Q: What does HSE06@PBE give for lutetium oxide chloride (LuOCl) in P4/nmm, No. 129?
A: The calculated smallest direct gap is 6.395 eV.